Calculated properties

1. Sr2Pd3Sn5 (space group Ibam, #72): r2SCAN Drude plasma frequency calculated with r2SCAN 3.55 eV, electrical resistivity of a square nanowire 8 nm wide at 300 K (r2SCAN) 55.8 μΩ·cm, r2SCAN electron-phonon resistivity at 77 K in the Ziman approximation 8.13 μΩ·cm, r2SCAN Drude scattering time τ at 300 K 10.0 fs, phonon-limited temperature coefficient of resistivity α (r2SCAN, 300 K) 0.344 % per K, resistivity anisotropy ρ_max/ρ_min 1.33
2. Li3Al2 (space group R-3m, #166): r2SCAN Drude plasma frequency calculated with r2SCAN 5.35 eV, electrical resistivity of a square nanowire 8 nm wide at 300 K (r2SCAN) 28.3 μΩ·cm, phonon-limited electrical resistivity at 77 K from the Ziman formula 1.03 μΩ·cm, r2SCAN Drude scattering time τ at 300 K 16.3 fs, phonon-limited temperature coefficient of resistivity α (r2SCAN, 300 K) 0.405 % per K, resistivity ratio of the least conductive to the most conductive direction at the r2SCAN level 1.26
3. Pd5HgZn2 (space group I4/mmm, #139): the bands' velocities (r2SCAN, with PBEsol's spin-orbit correction) Drude plasma frequency calculated with r2SCAN 4.31 eV
4. LaY3Se4 (space group P63/mmc): r2SCAN Drude plasma frequency calculated with r2SCAN 3.44 eV, electrical resistivity of a square nanowire 8 nm wide at 300 K (r2SCAN) 60.5 μΩ·cm, phonon-limited electrical resistivity at 77 K from the Ziman formula 14.14 μΩ·cm, r2SCAN Drude scattering time τ at 300 K 5.9 fs, phonon-limited temperature coefficient of resistivity α (r2SCAN, 300 K) 0.346 % per K, resistivity ratio of the least conductive to the most conductive direction at the r2SCAN level 1.96
5. monoclinic V6C5 (space group C2/m, #12): r2SCAN Drude plasma frequency calculated with r2SCAN 3.25 eV, electrical resistivity of a square nanowire 8 nm wide at 300 K (r2SCAN) 38.7 μΩ·cm, r2SCAN electron-phonon resistivity at 77 K in the Ziman approximation 1.42 μΩ·cm, r2SCAN Drude scattering time τ at 300 K 15.2 fs, phonon-limited temperature coefficient of resistivity α (r2SCAN, 300 K) 0.493 % per K, resistivity anisotropy ρ_max/ρ_min 1.40
6. TiTa3C4 (space group I4/mmm, #139), spin-orbit: if heavy: the bands' velocities (r2SCAN, with PBEsol's spin-orbit correction) Drude plasma frequency calculated with r2SCAN 7.01 eV
7. Mg2Pt (space group I4/mcm, #140): the bands' velocities (r2SCAN, with PBEsol's spin-orbit correction) Drude plasma frequency calculated with r2SCAN 4.15 eV
8. Y2Zr3Si4 (space group P2_1/c, #14): r2SCAN Drude plasma frequency calculated with r2SCAN 2.14 eV, electrical resistivity of a square nanowire 8 nm wide at 300 K (r2SCAN) 95.1 μΩ·cm, r2SCAN electron-phonon resistivity at 77 K in the Ziman approximation 9.34 μΩ·cm, r2SCAN Drude scattering time τ at 300 K 13.7 fs, phonon-limited temperature coefficient of resistivity α (r2SCAN, 300 K) 0.383 % per K, resistivity anisotropy ρ_max/ρ_min 1.22
9. AcIr2Ge2 (space group P4/nmm, #129): r2SCAN Drude plasma frequency calculated with r2SCAN 3.81 eV, electrical resistivity of a square nanowire 8 nm wide at 300 K (r2SCAN) 48.8 μΩ·cm, r2SCAN electron-phonon resistivity at 77 K in the Ziman approximation 9.97 μΩ·cm, r2SCAN Drude scattering time τ at 300 K 6.7 fs, phonon-limited temperature coefficient of resistivity α (r2SCAN, 300 K) 0.349 % per K, resistivity ratio of the least conductive to the most conductive direction at the r2SCAN level 4.58
10. L12 HfRh3: the bands' velocities (r2SCAN, with PBEsol's spin-orbit correction) Drude plasma frequency calculated with r2SCAN 6.03 eV
11. Hf2O (space group P-31m, #162): r2SCAN Drude plasma frequency calculated with r2SCAN 2.65 eV, electrical resistivity of a square nanowire 8 nm wide at 300 K (r2SCAN) 36.2 μΩ·cm, r2SCAN electron-phonon resistivity at 77 K in the Ziman approximation 5.55 μΩ·cm, r2SCAN Drude scattering time τ at 300 K 19.8 fs, phonon-limited temperature coefficient of resistivity α (r2SCAN, 300 K) 0.372 % per K, resistivity anisotropy ρ_max/ρ_min 2.36
12. Ti3CBi (space group Cmcm, #63): the bands' velocities (r2SCAN, with PBEsol's spin-orbit correction) Drude plasma frequency calculated with r2SCAN 2.89 eV
13. CaCuAs2 (space group Pnma): r2SCAN Drude plasma frequency calculated with r2SCAN 3.25 eV, electrical resistivity of a square nanowire 8 nm wide at 300 K (r2SCAN) 56.4 μΩ·cm, r2SCAN electron-phonon resistivity at 77 K in the Ziman approximation 11.09 μΩ·cm, r2SCAN Drude scattering time τ at 300 K 7.6 fs, phonon-limited temperature coefficient of resistivity α (r2SCAN, 300 K) 0.353 % per K, resistivity ratio of the least conductive to the most conductive direction at the r2SCAN level 3.63
14. TaW3 (space group Immm, #71): the bands' velocities (r2SCAN, with PBEsol's spin-orbit correction) Drude plasma frequency calculated with r2SCAN 6.14 eV
15. Mg2RhAl4Ge2 (space group I4/mmm): r2SCAN Drude plasma frequency calculated with r2SCAN 3.37 eV, electrical resistivity of a square nanowire 8 nm wide at 300 K (r2SCAN) 40.9 μΩ·cm, r2SCAN electron-phonon resistivity at 77 K in the Ziman approximation 4.00 μΩ·cm, r2SCAN Drude scattering time τ at 300 K 15.0 fs, phonon-limited TCR at 300 K 0.378 % per K, resistivity ratio of the least conductive to the most conductive direction at the r2SCAN level 3.52
16. Ti4NbN4 (space group I4/m, #87): r2SCAN Drude plasma frequency calculated with r2SCAN 3.73 eV, electrical resistivity of a square nanowire 8 nm wide at 300 K (r2SCAN) 44.9 μΩ·cm, r2SCAN electron-phonon resistivity at 77 K in the Ziman approximation 2.81 μΩ·cm, r2SCAN Drude scattering time τ at 300 K 9.1 fs, phonon-limited temperature coefficient of resistivity α (r2SCAN, 300 K) 0.451 % per K, resistivity ratio of the least conductive to the most conductive direction at the r2SCAN level 2.02